crystal & symmetry & system & method & remark & result & observed \\
\hline
2H-SnS2 & P-3m1 & - & GW (G0W0@PBE) & - & calculated energy band gap 2.06 eV & band gap 2.2 eV (298 K, direct) \\
Pt$_{4}$S$_{7}$Se & - & isolated sheet, biaxial in-plane strain ε = +0.5% & GLLB-SC & - & directionally averaged hole effective mass (harmonic mean) 0.970 m₀ & - \\
anti-K2NiF4-type As$_{2}$Ca$_{4}$O & - & - & MACE-MPA-0 (machine-learned potential) & - & volume 23.3 A^3/atom & - \\
Ca$_{3}$In$_{2}$N$_{2}$Zr$_{3}$ & #115 & same cell size and shape as Sr$_{3}$Zr$_{3}$In$_{2}$N$_{2}$ & PBEsol & - & mean nearest-neighbour distance 2.547 Å; average of the 2 shortest interatomic distances from the Ca site 2.449 Å & - \\
Cs3KRb2Cl3Br3 & Cmm2 & under biaxial strain of +3.6% in the (010) plane & PBE & doubtful & directionally averaged hole effective mass (harmonic mean) 1.731 m₀ & - \\
Ge$_{3}$Ni$_{3}$PdSi & #6 & - & MACE-MPA-0 (machine-learned potential) & - & wavenumber of the lowest-lying optical phonon at the Brillouin zone centre (negative if imaginary) 94.53 cm^-1 & - \\
MoO$_{6}$W & #99 & pressure: 6 GPa & PBE & - & wavenumber of the lowest-lying optical phonon at the Brillouin zone centre (negative if imaginary) -224.6 cm^-1 & - \\
HfO$_{4}$Ti & #119 & (001) in-plane biaxial strain of +2%, no out-of-plane cell relaxation & HSE06 & - & calculated direct gap E$_{g}$,dir 3.921 eV & - \\